ScIrCo₂ (#123); LAK (remark: doubtful: a missing or small moment may come from starting with too little spin, or none); cell volume per atom 14 Å³ per atom
CdSiF₆ (#148); HSE06+BSE; EB of the lowest-lying direct exciton 1.847 eV; lowest optically allowed excitonic transition energy 6.354 eV; index of refraction n at a wavelength of 589 nm accounting for electron-hole attraction 1.467
Al₂InGa₅As₇Sb (#6), ε_[001] = +1%, uniaxial; PBEsol; strain energy 0.800 meV per atom; uniaxial normal stress (compression negative) 1.094 GPa
Ba₂VO₃H (#71), at 12 GPa; r2SCAN; net magnetic moment μ 0.0 μB/atom
ordered CdS₀.₅Se₀.₅ (#156); r2SCAN; length of lattice vector a 4.254 Å; unit cell dimension c 13.86 Å; theoretical density 5.134 g/cc; average nearest-neighbour interatomic distance 2.585 Å; minimum first-shell coordination distance d_min of S 2.550 Å; longest S bond length in the first coordination shell 2.574 Å
ZrNb₂Pt (#40), at 1.5 GPa; r2SCAN; density of states within about 0.2 eV of the Fermi energy 0.603 states/eV per atom
HgCd3Zn4Te8 (R3m), +2.4% shear strain between [0001] and [1-100]; r2SCAN; calculated minimum direct band gap 0.916 eV
CsCN (cesium cyanide) (#59); LDA; harmonic mean of the directional hole effective masses 1.715 mₑ
Cs3PoF (Pm-3m); HSE06; electron effective mass m* 0.22 mₑ
C14H20MnN2O10 (P-1); r2SCAN; net magnetic moment μ 0.1 μB/atom
InGaAlSb3 (P3m1); PBEsol; bulk modulus B0 48 GPa
NbCu₄ (#166); HSE06; density of states within about 0.2 eV of the Fermi energy 0.389 states/eV per atom
MnAg₅Al (#123); AM05; density of states within about 0.4 eV of the Fermi energy 0.446 states/eV per atom; largest atomic spin magnetic moment 4.045 μB
Zr₂TiNi₂Si₃ (#36); r2SCAN; cell volume per atom 15 Å³ per atom
BaSeBr (#71); MS1; formation energy -2.0 eV/atom
In₅AlAs₃Sb₃ (#38); MACE-MPA-0 (machine-learned potential); formation energy 0.0 eV/atom
LiNbCoAl (F-43m); PBEsol; formation energy -0.3 eV/atom
FeTi₂S₄ (#216), ε_biax = -1.5% in the (111) plane; PET-OMat-S (machine-learned potential); cell volume per atom 18 Å³ per atom
Sb₂CuCS₂ (#156); HSE06 (remark: without LO-TO splitting); top zone-centre optical mode 374 1/cm
BaHfSb₂O₈ (#12), ε_biax = -0.75% in the (001) plane; LDA; calculated minimum direct band gap 2.682 eV
VNi2Ga (P4/mmm); r2SCAN; theoretical density 8.371 g/cc; average nearest-neighbour interatomic distance 2.507 Å; length of lattice vector a 2.634 Å; unit cell dimension c 6.809 Å; average nearest-neighbor distance at the 12-coordinate V site 2.581 Å
VCu8 (I4/mmm); PET-OMat-S (machine-learned potential) (remark: not the ground state; without LO-TO splitting); top zone-centre optical mode 252 1/cm
BaLaAl₂O₆ (#123); PET-OMat-S (machine-learned potential) (remark: without LO-TO splitting); top zone-centre optical mode 602 1/cm
WNi₈ (#139); PBEsol (remark: without LO-TO splitting); top zone-centre optical mode 299 1/cm
MnNi3S4 (P-43m); LAK; calculated Eg 0.0 eV
PdAuSn₄ (#123); LDA; density of states within about 0.2 eV of the Fermi energy 0.383 states/eV per atom
PdNi₆Au₂In₃ (#156); PBEsol; theoretical density 11.59 g/cc; average nearest-neighbour interatomic distance 2.515 Å; length of lattice vector a 4.250 Å; unit cell dimension c 10.96 Å; average nearest-neighbor distance at the 14-coordinate Au site 2.905 Å
HfZr2CoNi2Al3 (Amm2), +2% biaxial strain in the (001) plane; SOGGA; cell volume per atom 16 Å³ per atom
MoRh₆Ga (#123), uniaxial strain ∥ [100]: +2.4%, transverse dimensions constant; r2SCAN; density of states within about 0.2 eV of the Fermi energy 0.635 states/eV per atom; uniaxial normal stress (compression negative) 9.975 GPa
Al3PAs2 (P-3m1); HSE06; calculated Eg 0.0 eV
C₂₂H₁₅F₂O₆P (#1); rVV10; formation energy -0.4 eV/atom
Ta₂SnSe₄ (#44); r2SCAN; cell volume per atom 24 Å³ per atom